| Compound | Symmetry | System | Theory | Remark | Result |
|---|---|---|---|---|---|
| ordered Ga0.5Al0.5Sb(010) | Pmc21, No. 26 | 15.0 Å thick film | r2SCAN | - | electron affinity 3.97 eV |
| TaWN2 | Imm2 | (100) surface, 7.2 Å film | optB88-vdW | - | density of states within about 0.2 eV of the Fermi level 0.455 states/eV per atom |
| PbCdTe2(11-20) | R-3m, No. 166 | 8.7 Å thick film | PBEsol | - | ionization potential 4.66 eV |
| SnGe | F-43m | (110) surface, 4.4 Å film, hydrogen-capped | PBE | - | electron affinity 3.53 eV |
| quaternary Heusler MnCoNiSn | F-43m | neutral Ni-on-Mn antisite, 32-atom cell, from the pure elements | PBE | - | formation energy 0.34 eV |
| NbMoSSe3 | P3m1 | Ta substituting for Nb (next to 3 S and 3 Se), 16.7% Ta | PBE+D3(BJ) | - | density of states within about 0.4 eV of the Fermi level 0.372 states/eV per atom |
| FeNiB2 | Pmc21 | - | PET-OMAD-S (machine-learned potential) | - | volume 7.7 Å³ per atom |
| CsNiCl3-type caesium cadmium bromide | - | Sb_Cd defect, substituted fraction x = 1/6 | PBEsol | doubtful: the moment doesn't fit the electron count, so bands are partly filled on this k-mesh | net spin moment of the cell 0.749 μB; largest spin moment on one atom 0.230 μB |
| ordered W0.5Mo0.5Si2(010) | Cmmm, No. 65 | 3.9 Å thick film | PBE | - | work function 4.46 eV |
| Al4P2AsSb(010) | Cm, No. 8 | 10.1 Å thick film | PBE+D3(BJ) | - | electron affinity 4.52 eV |
| fluorite-type cobalt disilicide | Fm-3m, No. 225 | Ni_Co defect, substituted fraction x = 1/8 | PBEsol | doubtful: it includes the strain energy of another functional's geometry | substitution energy 0.04 eV |
| A15 Nb3Os | Pm-3n | neutral Os-on-Nb antisite, 32-atom cell | PBE | - | mean outward shift of the defect site's first shell of neighbours -0.019 Å; largest shift of a host atom 0.038 Å |
| copper chromium diselenide(11-20) | R3m, No. 160 | 5.5 Å thick film | MACE-MPA-0 (machine-learned potential) | - | surface energy 0.45 J/m² |
| PtCu(11-20) | P-6m2, No. 187 | 6.8 Å thick film | EAM (force field) | - | surface energy 2.57 J/m² |
| HfSnSeSTe2 | - | free-standing 2D crystal | PW91 | - | calculated band gap 0.00 eV |
| IrCuAl4 | R-3m, No. 166 | neutral H_i defect, simulation box of 24 atoms | PBEsol | - | density of states within about 0.4 eV of the Fermi level 0.358 states/eV per atom |